Computed values

r2SCAN+rVV10 predicts that Cu2GaAlTe4 [I-42m] has an average Bader volume per Cu atom of 16.7 Å3, an average Bader volume per Ga atom of 18.2 Å3, an average Bader volume per Al atom of 8.9 Å3 and an average Bader volume per Te atom of 38.8 Å3.

r2SCAN meta-GGA gives WNiPt6 [I4/mmm] a free-carrier plasma energy without interband screening of 4.55 eV, an unscreened plasma energy (minimum over polarisation directions) of 4.05 eV, a −Re(ε)/Im(ε) at a wavelength of 633 nm of 0.33, a solar absorptivity of the opaque material of 30 %, a visible transmittance T_vis at a film thickness of 10 nm of 13 % and a hyperbolic window width of 0.00 eV.

r2SCAN shifted to the HSE06 gap+SOC predicts that Ba4Bi2O [I4mm] has a refractive index extrapolated to infinite wavelength of 3.12, a clamped-ion dielectric permittivity ε(∞) of 9.71, a 589 nm refractive index of 3.51, an optical anisotropy Δn in the long-wavelength limit of 0.170, an optical anisotropy Δn (589 nm) of 0.372 and a direct absorption edge (α = 1 μm⁻¹) of 0.70 eV.

HSE06 hybrid DFT predicts that orthorhombic VCoGe [Pnma, No. 62] has an effective mass of holes mh along the highest-mass direction of 1.9 m_0, a hole DOS mass mdh of 3.0 m_0 and a 300 K effective density of valence-band states NV of 1.3e+20 cm⁻³.

r2SCAN meta-GGA gives orthorhombic BaPd5Sb2 [Immm, No. 71] a formation energy per atom of -0.58 eV/atom.

HSE06 hybrid DFT gives orthorhombic CsAgPuSe3 [Cmcm, No. 63] a theoretical bandgap energy of 0.96 eV.

r2SCAN shifted to the HSE06 gap gives monoclinic K2CdZn2S4 [C2/m, No. 12] a direct absorption edge (α = 1 μm⁻¹) of 3.57 eV, a theoretical absorption threshold measured from the band-gap energy of 0.65 eV, a direct absorption edge (α = 10 μm⁻¹) of 4.26 eV, a direct absorption coefficient at 589 nm of 0.00 per μm and a photovoltaic efficiency limit of a 0.5 μm film from direct optical transitions of 0.9 %.

r2SCAN+rVV10 predicts that rhombohedral RbScGa2Cl6 [R3, No. 146] has a Rb 4p electron count per atom (filled states) of 6.0, a normalized first moment of the occupied Rb 4p projected density of states about the VBM of -9.76 eV, a Sc 3d electron count per atom (filled states) of 1.5, a Ga 4s electron count per atom (filled states) of 1.9, a normalized first moment of the occupied Ga 4s projected density of states about the VBM of -2.64 eV and a Ga 4p electron count per atom (filled states) of 0.8.

r2SCAN+rVV10 gives trigonal ZnInSbF6 [P3, No. 143] a band gap pressure coefficient of -460 meV/GPa, a theoretical bandgap volume deformation potential αV of 4.55 eV, a theoretical rate of change of the minimum vertical gap with the natural logarithm of volume of 3.85 eV and a bulk modulus of elasticity of 9.9 GPa.

r2SCAN meta-GGA predicts that orthorhombic MgIr4B3 [Pmmm, No. 47] has an elastic stiffness C11 of 565 GPa, an elastic stiffness C12 of 127 GPa, an elastic stiffness C13 of 136 GPa, an elastic stiffness C22 of 508 GPa, an elastic stiffness C23 of 148 GPa and an elastic stiffness C33 of 376 GPa.

r2SCAN meta-GGA predicts that LaPd5Ga2 [Immm] has an intraband plasma frequency of 4.17 eV, a root mean square (RMS) electron velocity on the Fermi surface of 5.14 ×10⁵ m/s, a bulk resistivity × electron mean free path of 15.6 ×10⁻¹⁶ Ω m², an ωp,min of 3.46 eV, a largest principal value of ωp of 4.92 eV and a resistivity–mean free path product along the best axis of 12.5 ×10⁻¹⁶ Ω m².

r2SCAN meta-GGA predicts that ScPd6Cu5 [Cmmm] has a Sc 3d electron count per atom (filled states) of 1.7, a DOS-weighted average of E − EF over occupied Sc 3d states of -3.13 eV, a Pd 4d electron count per atom (filled states) of 9.4, a DOS-weighted average of E − EF over occupied Pd 4d states of -2.96 eV, a Cu 3d electron count per atom (filled states) of 9.8 and a DOS-weighted average of E − EF over occupied Cu 3d states of -2.20 eV.